Computed values

- fluorite-type magnesium difluoride (Fm-3m): optB88-vdW energy relative to the rutile structure 119.2 meV/atom
- γ-magnesium dihydride (Pbcn), initially orthorhombic Pca2_1: LDA energy relative to the rutile structure -2.47 meV/atom